First-principles data

erniggliite (Tl2SnAs2S6) by r2SCAN + spin-orbit coupling (remark: The undoped crystal's own electrons and holes change the coefficient by 10 μV/K or more up to 10¹⁸ per cm³ at 900 K, and the second set's often at heavier doping and lower temperature too. Those values hang on the gap, and on giving electrons and holes the same relaxation time. r2SCAN usually makes a gap too narrow. HSE06 gives these bands a gap of 1.64 eV) → intrinsic σ/τ at 900 K 0.0053 ×10¹⁸ per Ω m s
AgZn2GaO4 [No. 121] by HSE06 + spin-orbit coupling → intrinsic σ/τ at 900 K 0.00074 ×10¹⁸ per Ω m s